Simulation summary

MoAlB MAB phase, W incorporated on the Mo sublattice, doped with 25% tungsten by r2SCAN+D3(BJ) → density of states within about 0.4 eV of the Fermi energy 0.198 states/eV per atom
CuIn5O8 (F-43m) by PBEsol+D3(BJ) → density of states within about 0.4 eV of the Fermi energy 0.225 states/eV per atom
HfTiSi₄ (Amm2) by rev-vdW-DF2 → density of states within about 0.4 eV of the Fermi energy 0.266 states/eV per atom
TaNiAl₂ (I4̄m2), Co incorporated on the Ni sublattice, site fraction 1/9 by GGA-PBE → density of states within about 0.4 eV of the Fermi energy 0.751 states/eV per atom